First-principles data

Ag2 Cu1 Ti1 (010) surface in Pmmn / r²SCAN / workfunction 4.3 eV
Co2 Ga1 Ge2 (11-20) surface in P-3m1, spin polarization neglected / PBEsol / workfunction 4.8 eV
Ag3 Sb1 Te4 (111) surface in C2/m / r2SCAN+rVV10 / workfunction 4.7 eV
Ca2 La3 N4 (101) surface in C2/m / r²SCAN / workfunction 2.5 eV
Ni9 Si1 (151) surface in Cmmm / r²SCAN / workfunction 4.9 eV
Co2 N1 Pt2 (105) surface in I4/mmm / r²SCAN / workfunction 5.5 eV
CrB-type scandium monosilicide (010) surface in Cmcm / r²SCAN / workfunction 2.6 eV
In1 La4 Rb1 Te4 (001) surface in P2/m / r2SCAN+rVV10 / workfunction 0.9 eV